Computed values

Calculations on VAu (P4/nmm) (using the TiAu cell parameters) with r2SCAN+SOC yield a density of states within about 0.2 eV of the Fermi level of 0.714 states/eV per atom, a largest spin moment on one atom of 0.953 μB and a largest orbital moment on one atom, in size of 0.002 μB.